First-principles data

[r²SCAN+rVV10] TiN (100) surface, bare before adsorption, with 5.6 × 10¹⁴ O atoms/cm² adsorbed, 0.71 nm² surface cell (remark: a rebuilt layer, which a real surface needn't reach; from a provisional projection): mean ICOHP in the starting surface of the titanium–nitrogen back bonds that remain intact, surface Ti subsequently bonded to 2 added O = -3.39 eV, mean ICOHP of remaining titanium–nitrogen back bonds after the modification at surface Ti attached to 2 added O = -5.30 eV
[RPBE + transition-state theory with r²SCAN vibrations] the Nb vacancy on Al-terminated D022 Al3Nb(110), ideal cut, lowest-energy termination (remark: the same calculation in r2SCAN missed its lab check on pure metals' adatoms; a lower path may exist; an unusually large prefactor, for which the harmonic approximation is untested): log10 of the single-defect diffusivity transverse to [-110] in cm² s⁻¹ at 300 °C = -35.9, log10 of the mass-transfer surface diffusivity δs·Ds in cm^3/s across [-110] at 100 °C, stoichiometric composition = -89.5, log10 of the mass-transfer surface diffusivity δs·Ds in cm^3/s across [-110] at 300 °C, stoichiometric composition = -59.9, log10 of the mass-transfer surface diffusivity δs·Ds in cm^3/s across [-110] at 400 °C, stoichiometric composition = -51.7